Simulation summary

[r²SCAN] Ti2NbRu in P4/mmm: real part ε1 of the complex permittivity for 633 nm light = 5.6, imaginary part of the dielectric constant at a wavelength of 633 nm = 24
[r²SCAN] Zn6Ga8Sn in R-3: real part ε1 of the complex permittivity for 633 nm light = -43, imaginary part of the dielectric constant at a wavelength of 633 nm = 31
[r²SCAN] Ag1 Al2 Au6 in Amm2: real part ε1 of the complex permittivity for 633 nm light = -17, imaginary part of the dielectric constant at a wavelength of 633 nm = 17
[r²SCAN] Mg2 Pd9 Sb1 in P4/mmm: real part ε1 of the complex permittivity for 633 nm light = -6.9, imaginary part of the dielectric constant at a wavelength of 633 nm = 24
[r²SCAN] Ca3 Ni1 P4 in Immm: real part ε1 of the complex permittivity for 633 nm light = 4.9, imaginary part of the dielectric constant at a wavelength of 633 nm = 6.2
[r²SCAN] Ba2 Ga7 Ge1 in P-4m2: real part ε1 of the complex permittivity for 633 nm light = 0.38, imaginary part of the dielectric constant at a wavelength of 633 nm = 25
[r²SCAN] As2 Cu3 Sr1 in C2/m: real part ε1 of the complex permittivity for 633 nm light = 7.9, imaginary part of the dielectric constant at a wavelength of 633 nm = 12
[r²SCAN] Ag5 Sc1 Se4 in C2/m: real part ε1 of the complex permittivity for 633 nm light = 11, imaginary part of the dielectric constant at a wavelength of 633 nm = 9.9